amorphous In-Ga-Zn oxide (In:Ga:Zn = 1:4:1), O atom (bonded to 1 In, 1 Ga and 1 Zn; 3.28 Å from the defect) at an O vacancy (charge +2; the missing O was bonded to 1 In and 2 Ga; nearest metals Ga at 2.6 Å, In at 2.6 Å, Ga at 2.8 Å, Ga at 3.0 Å and Ga at 3.2 Å) / LAK on r²SCAN geometries (remark: such values missed their lab check; a learned potential made the glass) / oxygen-17 quadrupolar coupling C_Q: 5.38 MHz
Si(100)-(2×1):Cl with one Cl per dimer Si atom, one impact of a neutral 25 eV Xe atom, incident along the surface normal, on a trajectory passing 1.91 Å from the Si atom 1.2 Å below the top and 0.14 Å from the Si atom 2.5 Å below the top, substrate at 0 K, at the moment of maximum force on the projectile / r²SCAN+rVV10 on r²SCAN geometries (remark: not checked against measurements; one trajectory, not a mean) / potential energy relative to the slab at rest and the projectile at infinity: 9.01 eV
amorphous phase of In-Ga-Zn-O with 3:1:2 cation stoichiometry, Zn atom (bonded to 4 O; 3.72 Å from the defect) at interstitial H (charge +1; as a hydroxyl; nearest metals Zn at 2.5 Å, In at 2.5 Å, In at 2.8 Å, In at 2.9 Å and Ga at 2.9 Å) / r²SCAN (remark: not checked against measurements; a learned potential made the glass; without the cell's charged background, about 0.2 eV higher per unit of positive charge; with the core hole its sign may differ) / initial-state Zn 1s core-level binding energy shift relative to the Zn average in the defect-free film: 0.19 eV / change in the atom's initial-state Zn 1s binding energy on introducing the defect: 0.04 eV
a C dangling bond (backed by three Si, a C adatom over a second-layer C) with added OH near the interface of SiO2 on the polar faces of 4H-SiC, 0.4 Å into the amorphous SiO2 from interface 1, the Si face, (0001), of 4H-SiC against SiO2 / HSE (remark: one site in one model; a lower structure may be missing; the defect moves or rebonds away from this site; its depth differs with its charge; this method missed its lab check) / thermodynamic charge-state transition energy (+2/0) measured from the valence band top of 4H-SiC: 0.79 eV
gaseous WHF3, name: trifluorohydridotungsten / binary-encounter-Bethe (BEB) theory on G0W0 levels//ωB97X-D3(BJ) (remark: not checked against measurements) / total electron-impact ionization cross section Q_ion(70 eV): 8.52 Å² / total electron-impact ionization cross section Q_ion(100 eV): 8.83 Å² / total electron-impact ionization cross section Q_ion(200 eV): 7.78 Å² / total electron-impact ionization cross section Q_ion(500 eV): 5.00 Å² / total electron-impact ionization cross section Q_ion(1000 eV): 3.15 Å²
gas-phase dissociative electron attachment e⁻ + MgCp(OtBu) → MgCp + OtBu⁻ / PBE0-D3(BJ)//ωB97X-D3(BJ) (remark: not checked against measurements) / 0 K thermochemical threshold energy: 2.24 eV
Al [Fm-3m, cubic], dissolved Hf / RPBE on r²SCAN geometries (remark: the same calculation in r2SCAN missed its lab check on differences between solutes) / equilibrium vacancy-mechanism diffusion activation energy Q, measured from its lowest-energy site: 1.78 eV
α-cristobalite SiO₂(101) surface with 4.9 single silanols/nm², etch step (*O)Si(CH3)3 + HF(g) + H2O(g) → *OH + H2O(g) + SiF(CH3)3(g) (HF breaking the last Si-O back bond, with H2O as the proton's relay), cell area 1.63 nm² / transition-state theory on HSE06-D3(BJ)//r²SCAN+rVV10 with a ωB97M-V cluster correction (remark: r2SCAN+rVV10 missed its lab check on barriers) / log₁₀ of the surface reaction rate constant k (s⁻¹) from the adsorbed state at 25 °C: -15.4 / log₁₀ of the surface reaction rate constant k (s⁻¹) from the adsorbed state at 250 °C: -3.7 / log₁₀ of the surface reaction rate constant k (s⁻¹) from the adsorbed state at 600 °C: 2.4
an N vacancy near the interface of Si3N4 on the polar faces of GaN, 2.2 Å into the amorphous Si3N4 from interface 2, the N face, (000-1), of GaN against Si3N4, at a site bonded to 3 Si / HSE (remark: one site in one model; a metastable level; its rebonding leaves an atom further out short of a bond; not converged with the cell's size; this method missed its lab check; includes rebonding) / defect level above the GaN VBM for a change of charge from +2 to +1 with atoms frozen in the initial-state geometry: 2.53 eV / energy gained by relaxing the defect in charge state +1 from the geometry of charge state +2: 1.40 eV / mass-weighted displacement ΔQ between charge states +2 and +1: 2.4 amu^½ Å
slab model of the monoclinic Hf₀.₅Zr₀.₅O₂ (001) surface (P21/c, free-standing, 6 cation layers), Hf and Zr in alternate planes, 2×1 cell, bare, doped with 1 Y for Hf and 1 interstitial H per 53 Å² cell, dopants in the second cation layer at the face with the lower vacuum level before doping / PBEsol on r²SCAN+rVV10 geometries (remark: the same calculation in r2SCAN+rVV10 missed its lab check; includes a move of the H to the surface) / yttrium segregation energy with respect to the slab center (negative values favor segregation): -0.873 eV per Y
reaction cyclo[CH2CH2CHCHCH]* → CpH* + H* on Al-terminated D023-ZrAl3(110) / harmonic transition-state theory on RPBE//rev-vdW-DF2 / log10 of the forward rate constant in s⁻¹ at 200 °C: 1.3 / log10 of the forward rate constant in s⁻¹ at 300 °C: 3.4 / log10 of the forward rate constant in s⁻¹ at 400 °C: 4.8 / lg(k_rev/s⁻¹) at 300 °C, site-normalised, unit coverages: 5.4
breaking of the silicon–nitrogen bond of Si(CH₃)₃-NHSiH₃, a cluster mimicking SiCN, by the F⁻ anion with the NH₄⁺ cation in water, 3 additional explicit water molecules, 1 M preassociated etchant, associative pathway / ωB97M-V/C-PCM//B3LYP-D4 (remark: this method missed its lab check; the change with temperature is unreliable; ωB97M-V's Si-N barriers are far below those from measured etch rates) / log10 of the Eyring rate constant per bond (s⁻¹) at 80 °C and 1 M preassociated etchant: -1.1